Relaxed structures from a DFT study of interstitial F at the Ga core of the 90° Shockley partial in GaAs (F-43m)

They can include metastable forms and reference structures, such as a clean host or a free molecule. Learned potentials proposed many of the starting structures, and made any amorphous part.

The defect in the dipole's cell (As288FGa288, charge +2, net moment 1 μB), relaxed in r2SCAN:
577
Lattice="19.6274 -19.6999 0.0151 21.968 19.6999 -0.0305 0 0 16.0337" pbc="T T T"
Ga 22.711 -15.994 0.012
As 15.678 -13.533 0.01
As 22.616 -13.539 0.007
Ga 17.998 -12.712 0.011
As 10.981 -10.256 0.021
As 17.968 -10.252 0.006
Ga 20.287 -9.437 0.004
As 20.326 -6.977 0.001
As 27.2 -6.992 -0.003
Ga 22.643 -6.154 -0.002
Ga 29.505 -6.206 0.016
Ga 8.588 -6.136 0.018
As 8.491 -3.678 0.021
As 22.769 -3.694 -0.005
As 29.564 -3.749 0.009
Ga 3.803 -2.872 0.014
As 18.571 -0.428 -0.006
Ga 1.098 0.415 0.018
As 35.445 2.822 0.002
As 21.158 2.872 -0.011
Ga 23.489 3.709 -0.011
Ga 37.754 3.709 -0.013
Ga 16.688 3.775 -0.012
As 30.605 6.102 0.029
As 16.725 6.199 -0.002
As 23.589 6.162 -0.006
Ga 19.022 6.997 -0.007
Ga 25.919 6.973 -0.001
Ga 32.94 6.953 -0.001
As 12.132 9.401 -0.014
As 19.027 9.439 -0.001
As 25.948 9.433 -0.003
Ga 14.428 10.198 0.023
Ga 21.326 10.264 -0.009
Ga 28.273 10.251 0.01
As 21.28 12.717 -0.012
As 28.241 12.715 -0.006
Ga 16.687 13.457 -0.012
Ga 23.583 13.539 -0.014
As 23.468 15.995 -0.023
Ga 18.847 16.793 -0.022
As 3.445 -0.419 0.075
Ga 7.784 0.395 0.055
Ga 14.498 0.667 0.099
Ga 30.592 3.616 0.082
As 14.403 12.636 0.066
Ga 31.874 -3.021 0.213
F 12.695 0.292 0.48
As 32.432 -0.632 0.723
Ga 11.111 0.601 1.582
As 34.725 -0.623 1.739
Ga 12.173 -6.065 1.948
As 12.231 -3.572 1.864
As 28.796 -0.48 1.945
Ga 24.347 0.426 1.927
As 10.934 3.002 1.92
As 16.979 -16.819 2.011
Ga 19.281 -15.985 2.015
As 19.166 -13.534 2.012
As 26.035 -13.505 1.992
Ga 14.47 -12.748 2.016
Ga 21.469 -12.714 2.009
As 14.466 -10.264 2.009
As 21.437 -10.26 2.005
As 28.302 -10.257 1.989
Ga 30.613 -9.513 1.999
Ga 9.817 -9.4 2.03
Ga 16.801 -9.44 2.013
Ga 23.738 -9.434 2.005
As 30.606 -7.087 2.005
As 16.844 -6.971 2.016
As 23.769 -6.983 2.002
As 9.825 -6.906 2.017
Ga 19.181 -6.159 2.008
Ga 26.074 -6.176 1.998
As 5.014 -3.678 2.027
As 19.315 -3.697 2.011
As 26.169 -3.72 1.994
Ga 35.106 -3.042 2.006
Ga 21.655 -2.861 1.997
Ga 28.473 -2.937 2.01
Ga 14.68 -2.841 1.965
As 21.994 -0.414 1.98
Ga 17.57 0.415 2.042
Ga 39.271 0.429 1.97
As 4.223 2.871 2.003
As 17.735 2.872 1.998
As 24.647 2.872 1.983
Ga 34.156 3.57 2.007
Ga 20.043 3.704 1.997
Ga 27.019 3.668 1.994
Ga 6.472 3.76 1.967
Ga 13.227 3.783 1.989
As 27.093 6.137 1.998
As 34.102 6.071 1.994
As 13.263 6.208 1.993
As 20.137 6.156 1.999
Ga 29.44 6.939 2.039
Ga 8.689 7.015 1.95
Ga 15.572 6.974 2.005
Ga 22.446 6.987 1.999
As 15.578 9.409 2.022
As 22.474 9.444 1.998
As 29.464 9.426 2.014
Ga 17.87 10.233 2.005
Ga 24.789 10.266 1.999
As 17.83 12.68 2.004
As 24.758 12.727 1.994
Ga 20.115 13.518 1.994
Ga 27.075 13.559 2.001
As 20.002 15.972 1.983
Ga 22.281 16.811 1.98
As 21.96 19.268 1.986
Ga 32.89 -6.309 2.112
Ga 7.33 -2.807 2.063
As 15.274 -0.429 2.089
Ga 4.615 0.425 2.077
As 31.711 2.768 2.135
As 32.855 -3.879 2.236
As 6.996 -0.353 2.225
Ga 31.039 0.393 2.451
As 11.738 -0.397 3.739
Ga 11.155 -2.805 3.93
As 38.075 -0.434 3.912
Ga 27.655 0.403 3.9
Ga 35.691 0.412 3.876
As 20.432 -16.826 4.019
Ga 22.719 -15.99 4.023
As 15.674 -13.545 4.015
As 22.611 -13.543 4.015
Ga 17.996 -12.721 4.014
Ga 24.9 -12.719 4.011
As 10.982 -10.267 4.027
As 17.971 -10.262 4.012
As 24.862 -10.276 4.007
Ga 27.156 -9.478 3.998
Ga 13.304 -9.395 4.005
Ga 20.289 -9.444 4.009
As 20.329 -6.987 4.007
As 27.158 -7.047 4.002
As 13.323 -6.903 3.985
Ga 29.468 -6.339 4.008
Ga 22.642 -6.158 4.004
Ga 15.681 -6.12 4.015
Ga 8.666 -6.025 4.028
As 29.462 -3.925 3.997
As 36.236 -3.774 4.029
As 22.766 -3.702 3.999
As 15.781 -3.649 4.021
As 8.68 -3.512 4.033
Ga 3.779 -2.886 4.021
Ga 18.171 -2.859 4.01
Ga 25.08 -2.878 3.995
As 3.435 -0.43 4.033
As 25.357 -0.425 3.97
Ga 1.115 0.421 4.002
Ga 14.053 0.435 4.015
Ga 20.906 0.423 4.018
As 28.156 2.825 4.021
As 14.299 2.882 3.974
As 21.167 2.872 3.999
As 35.416 2.854 3.994
As 7.556 2.997 3.997
Ga 16.605 3.693 3.996
Ga 23.5 3.704 3.991
Ga 37.752 3.697 3.977
Ga 9.824 3.835 3.966
As 16.684 6.141 4.008
As 23.602 6.164 3.997
As 9.835 6.253 3.953
Ga 32.942 6.939 4.008
Ga 12.136 7.01 3.998
Ga 18.988 6.963 4.001
Ga 25.932 6.985 3.999
As 12.129 9.435 4.004
As 19.012 9.412 4.004
As 25.971 9.454 3.999
Ga 14.439 10.189 4.034
Ga 21.311 10.248 4.002
Ga 28.301 10.292 4.009
As 21.271 12.703 3.998
As 28.301 12.777 3.999
Ga 16.688 13.476 4.016
Ga 23.572 13.527 3.996
As 23.452 15.982 3.987
Ga 18.849 16.814 3.979
As 18.561 -0.417 4.079
Ga 30.575 3.608 4.13
As 30.599 6.094 4.072
As 14.422 12.617 4.075
Ga 31.671 -3.05 4.24
Ga 8.046 0.613 4.301
As 31.159 -0.645 4.767
Ga 10.283 0.611 5.393
As 28.859 -0.629 5.757
As 34.778 -0.486 5.924
Ga 39.243 0.418 5.928
As 10.933 2.931 5.921
As 16.956 -16.827 6.016
Ga 19.266 -15.997 6.021
As 19.156 -13.543 6.021
As 26.036 -13.501 6.029
Ga 14.507 -12.705 6.019
Ga 21.462 -12.724 6.021
As 21.429 -10.27 6.016
As 28.304 -10.254 6.005
As 14.484 -10.236 6.007
Ga 30.609 -9.489 6.026
Ga 9.817 -9.404 6.031
Ga 16.815 -9.429 6.013
Ga 23.73 -9.446 6.01
As 30.604 -7.061 6.034
As 16.855 -6.967 6.005
As 23.756 -6.998 6.009
As 9.826 -6.911 6.03
Ga 19.189 -6.159 6.009
Ga 26.061 -6.207 6.008
Ga 12.172 -6.071 6.012
As 26.131 -3.762 6.006
As 4.996 -3.704 6.017
As 19.32 -3.702 6.004
As 12.226 -3.58 6.013
Ga 28.43 -3.033 5.982
Ga 21.659 -2.868 6.004
Ga 35.079 -2.95 6.015
Ga 7.303 -2.827 6.023
Ga 14.637 -2.797 6.045
As 22.002 -0.422 6.015
Ga 24.321 0.437 5.995
As 4.223 2.881 6.016
As 17.703 2.863 6.005
As 24.629 2.881 6.004
Ga 13.221 3.729 5.978
Ga 20.026 3.69 5.998
Ga 26.985 3.696 5.998
Ga 34.236 3.687 6.036
Ga 6.483 3.763 6.027
As 20.127 6.146 6.004
As 34.155 6.149 6.01
As 13.255 6.168 5.99
As 27.082 6.157 6.011
Ga 8.697 7.014 5.975
Ga 15.557 6.96 6.015
Ga 22.44 6.975 6
Ga 29.425 6.967 6.048
As 15.575 9.398 6.035
As 22.471 9.432 6.004
As 29.458 9.445 6.022
Ga 17.87 10.218 6.009
Ga 24.787 10.253 6.003
As 17.839 12.662 6.008
As 24.751 12.713 5.998
Ga 20.116 13.524 6
Ga 27.067 13.538 5.998
As 20.003 15.982 5.988
Ga 22.284 16.821 5.99
As 21.968 19.28 5.968
Ga 32.899 -6.297 6.089
As 6.758 -0.411 6.117
Ga 4.466 0.425 6.06
Ga 17.336 0.422 6.053
As 31.911 2.819 6.149
As 32.868 -3.864 6.17
As 14.926 -0.341 6.157
Ga 32.553 0.438 6.458
As 10.198 -0.394 7.698
Ga 10.822 -2.794 7.926
As 25.526 -0.426 7.929
Ga 27.916 0.414 7.892
Ga 35.928 0.387 7.88
Ga 9.864 3.781 7.94
As 20.426 -16.827 8.028
Ga 22.714 -15.992 8.032
As 15.677 -13.533 8.027
As 22.617 -13.538 8.025
Ga 17.997 -12.713 8.026
Ga 24.897 -12.677 8.02
As 10.981 -10.256 8.039
As 17.968 -10.253 8.021
As 24.875 -10.236 8.017
Ga 13.313 -9.423 8.016
Ga 20.288 -9.439 8.02
Ga 27.178 -9.435 8.008
As 20.327 -6.981 8.016
As 27.201 -6.991 8.015
As 13.354 -6.947 7.995
Ga 22.644 -6.158 8.015
Ga 29.506 -6.207 8.032
Ga 8.597 -6.126 8.035
Ga 15.703 -6.148 8.011
As 36.227 -3.8 8.002
As 8.504 -3.662 8.039
As 15.829 -3.688 8.002
As 22.771 -3.698 8.01
As 29.565 -3.75 8.026
Ga 3.807 -2.872 8.033
Ga 18.192 -2.874 8.009
Ga 25.091 -2.867 8.005
As 18.533 -0.428 8
As 38.222 -0.442 7.964
Ga 1.099 0.417 8.035
Ga 20.863 0.423 7.99
As 35.444 2.822 8.019
As 7.619 2.888 8.007
As 21.15 2.87 8.005
As 28.194 2.854 7.979
As 14.349 2.997 8.005
Ga 16.643 3.748 8.006
Ga 23.484 3.708 8.004
Ga 37.753 3.71 8.004
As 30.605 6.102 8.046
As 9.835 6.209 7.968
As 16.71 6.181 8.017
As 23.587 6.162 8.01
Ga 12.134 6.983 7.993
Ga 19.008 6.989 8.01
Ga 25.918 6.974 8.016
Ga 32.941 6.954 8.016
As 12.132 9.409 8.002
As 19.024 9.434 8.016
As 25.95 9.435 8.013
Ga 14.43 10.202 8.04
Ga 21.322 10.261 8.008
Ga 28.276 10.256 8.026
As 21.28 12.716 8.005
As 28.248 12.723 8.011
Ga 16.688 13.459 8.005
Ga 23.583 13.539 8.004
As 23.471 15.995 7.995
Ga 18.847 16.794 7.995
As 3.447 -0.419 8.094
Ga 7.89 0.418 8.103
Ga 30.593 3.617 8.099
As 14.404 12.639 8.082
Ga 31.874 -3.021 8.23
Ga 13.895 0.612 8.242
As 32.432 -0.632 8.739
Ga 11.62 0.617 9.391
As 34.724 -0.623 9.756
As 12.236 -3.573 9.882
Ga 24.352 0.426 9.934
As 10.962 2.938 9.927
As 16.977 -16.819 10.027
Ga 19.279 -15.984 10.031
As 19.165 -13.534 10.028
As 26.038 -13.504 10.009
Ga 14.47 -12.747 10.033
Ga 21.468 -12.713 10.026
As 14.466 -10.264 10.027
As 21.437 -10.26 10.022
As 28.303 -10.258 10.007
Ga 30.613 -9.51 10.017
Ga 9.818 -9.397 10.046
Ga 16.801 -9.442 10.027
Ga 23.737 -9.434 10.023
As 30.606 -7.085 10.023
As 16.844 -6.974 10.025
As 23.769 -6.983 10.019
As 9.828 -6.902 10.035
Ga 19.182 -6.162 10.021
Ga 26.074 -6.176 10.016
Ga 12.175 -6.063 9.966
As 5.022 -3.675 10.044
As 19.315 -3.702 10.018
As 26.17 -3.72 10.011
Ga 35.106 -3.042 10.022
Ga 21.654 -2.864 10.009
Ga 28.474 -2.938 10.026
Ga 14.676 -2.829 9.986
As 28.798 -0.481 9.961
As 15.194 -0.41 10.044
As 22.001 -0.417 9.975
Ga 17.501 0.424 10.021
Ga 39.265 0.43 9.984
As 4.23 2.873 10.021
As 17.722 2.873 10.01
As 24.648 2.872 9.996
Ga 34.156 3.57 10.024
Ga 20.033 3.702 10.011
Ga 27.02 3.669 10.009
Ga 6.482 3.76 9.985
Ga 13.209 3.826 9.985
As 27.094 6.138 10.013
As 34.102 6.071 10.011
As 13.269 6.239 10.016
As 20.133 6.154 10.014
Ga 8.695 7.015 9.967
Ga 15.577 6.983 10.022
Ga 22.443 6.987 10.015
As 15.581 9.416 10.039
As 22.474 9.444 10.015
As 29.464 9.428 10.03
Ga 17.873 10.237 10.021
Ga 24.79 10.267 10.016
As 17.831 12.683 10.021
As 24.761 12.729 10.011
Ga 20.116 13.519 10.01
Ga 27.078 13.562 10.018
As 20.002 15.972 9.999
Ga 22.281 16.811 9.996
As 21.952 19.267 9.996
Ga 32.891 -6.307 10.129
Ga 7.341 -2.802 10.084
Ga 4.629 0.428 10.085
Ga 29.441 6.94 10.055
As 7.02 -0.348 10.235
As 31.712 2.768 10.152
As 32.855 -3.877 10.254
Ga 31.04 0.393 10.47
As 11.77 -0.363 11.723
Ga 11.178 -2.764 11.942
As 38.074 -0.434 11.929
Ga 27.654 0.403 11.915
Ga 35.69 0.412 11.894
As 20.429 -16.825 12.033
Ga 22.717 -15.99 12.037
As 15.674 -13.545 12.032
As 22.61 -13.542 12.031
Ga 17.995 -12.72 12.03
Ga 24.899 -12.719 12.025
As 10.982 -10.266 12.043
As 17.97 -10.262 12.028
As 24.861 -10.275 12.024
Ga 27.156 -9.478 12.014
Ga 13.303 -9.393 12.024
Ga 20.288 -9.444 12.026
As 20.329 -6.986 12.022
As 27.158 -7.046 12.02
As 13.324 -6.9 12.005
Ga 29.468 -6.339 12.027
Ga 22.642 -6.157 12.02
Ga 15.685 -6.13 12.025
Ga 8.671 -6.014 12.046
As 29.462 -3.924 12.015
As 36.236 -3.773 12.046
As 15.79 -3.663 12.023
As 22.765 -3.701 12.013
Ga 3.778 -2.886 12.035
Ga 18.178 -2.865 12.019
Ga 25.08 -2.877 12.01
As 3.422 -0.432 12.027
As 18.586 -0.424 12.025
As 25.356 -0.424 11.982
Ga 1.107 0.422 12.007
Ga 14.077 0.425 12.031
Ga 20.923 0.423 12.005
As 28.156 2.826 12.037
As 14.302 2.881 11.964
As 21.171 2.874 12.007
As 35.415 2.854 12.011
As 7.567 2.993 12.012
Ga 16.603 3.694 12.011
Ga 23.503 3.706 12.004
Ga 37.751 3.697 11.994
Ga 9.847 3.813 11.956
As 16.688 6.142 12.023
As 9.841 6.238 11.964
As 23.604 6.165 12.012
Ga 32.942 6.94 12.024
Ga 12.133 7.018 12.017
Ga 18.991 6.964 12.017
Ga 25.934 6.986 12.015
As 12.128 9.441 12.025
As 19.014 9.413 12.02
As 25.973 9.456 12.015
Ga 21.312 10.248 12.019
Ga 28.303 10.295 12.026
As 21.271 12.703 12.014
As 28.306 12.781 12.016
Ga 16.688 13.477 12.033
Ga 23.572 13.526 12.011
As 23.451 15.981 12.003
Ga 18.849 16.814 11.995
As 8.694 -3.501 12.052
Ga 30.575 3.608 12.147
As 30.599 6.095 12.088
Ga 14.439 10.191 12.051
As 14.422 12.618 12.093
Ga 31.671 -3.05 12.258
Ga 8.052 0.609 12.307
As 31.158 -0.645 12.786
Ga 10.303 0.62 13.395
As 28.856 -0.628 13.775
As 34.779 -0.486 13.942
Ga 39.244 0.418 13.944
As 10.935 2.934 13.939
As 16.955 -16.828 14.033
Ga 19.265 -15.997 14.037
As 19.156 -13.542 14.038
As 26.034 -13.503 14.042
Ga 14.507 -12.705 14.036
Ga 21.461 -12.723 14.037
As 21.428 -10.268 14.033
As 28.304 -10.258 14.019
As 14.484 -10.236 14.024
Ga 30.608 -9.489 14.046
Ga 9.819 -9.401 14.047
Ga 16.816 -9.43 14.03
Ga 23.729 -9.445 14.026
As 16.856 -6.969 14.021
As 23.755 -6.996 14.027
As 9.828 -6.906 14.047
Ga 19.19 -6.158 14.025
Ga 26.059 -6.205 14.025
Ga 12.173 -6.057 14.03
As 26.129 -3.76 14.023
As 4.99 -3.709 14.033
As 19.324 -3.7 14.017
As 12.229 -3.556 14.034
Ga 28.428 -3.032 14
Ga 21.662 -2.865 14.019
Ga 35.079 -2.95 14.033
Ga 7.296 -2.832 14.033
As 22 -0.418 14.021
Ga 17.474 0.417 14.02
Ga 24.32 0.438 14.007
As 4.218 2.88 14.027
As 17.726 2.87 14.014
As 24.63 2.882 14.018
Ga 13.223 3.722 13.956
Ga 20.042 3.696 14.012
Ga 26.986 3.697 14.014
Ga 6.48 3.761 14.036
As 34.155 6.149 14.027
As 13.258 6.164 14.006
As 20.135 6.151 14.019
As 27.082 6.158 14.027
Ga 8.695 7.009 13.981
Ga 15.56 6.961 14.027
Ga 22.447 6.978 14.016
As 22.473 9.434 14.02
As 29.459 9.446 14.038
Ga 17.871 10.218 14.024
Ga 24.788 10.253 14.019
As 17.839 12.663 14.024
As 24.749 12.712 14.014
Ga 20.116 13.525 14.016
Ga 27.064 13.535 14.014
As 20.003 15.983 14.004
Ga 22.284 16.821 14.005
As 21.97 19.281 13.981
As 30.604 -7.061 14.054
Ga 32.899 -6.297 14.107
Ga 14.664 -2.838 14.059
As 6.711 -0.42 14.087
As 15.123 -0.399 14.061
Ga 4.436 0.421 14.055
Ga 34.236 3.687 14.053
Ga 29.425 6.968 14.064
As 15.575 9.399 14.052
As 32.868 -3.864 14.188
As 31.911 2.82 14.166
Ga 32.554 0.438 14.475
As 10.054 -0.423 15.694
As 25.516 -0.424 15.948
Ga 27.909 0.415 15.91
Ga 35.93 0.387 15.898
Ga 9.832 3.785 15.934
As 20.424 -16.828 16.043
Ga 24.896 -12.678 16.034
As 24.875 -10.237 16.032
Ga 13.313 -9.422 16.032
Ga 27.177 -9.437 16.023
As 13.354 -6.945 16.011
Ga 15.706 -6.156 16.032
As 36.227 -3.801 16.019
As 15.847 -3.696 16.026
Ga 18.21 -2.872 16.028
Ga 25.089 -2.865 16.022
Ga 10.803 -2.797 15.95
As 38.226 -0.442 15.982
Ga 20.889 0.424 16.014
As 7.599 2.876 16.02
As 28.192 2.854 15.996
As 14.382 3.054 16.005
As 9.826 6.211 15.982
Ga 12.131 6.972 16.007
